Calculated properties

[LAK] Au4Cd3Nb2 [P-3m1], on the lattice of Zr2Au4Cd3: calculated energy gap = 0.0 eV
[PET-OMAD-S+D3(BJ) (machine-learned potential)] Cu2InAlS2Se2 [P1] (remark: without LO-TO splitting): highest optical phonon frequency at Γ = 432 cm⁻¹
[AM05] As2CaCu6 [P4/mmm]: electronic density of states near the Fermi level (within about 0.2 eV) = 0.329 states/eV per atom
[MN15-L] B8 AlP: calculated energy gap = 0.0 eV [observed: AlP (F-43m): band gap 2.5 eV (300 K)]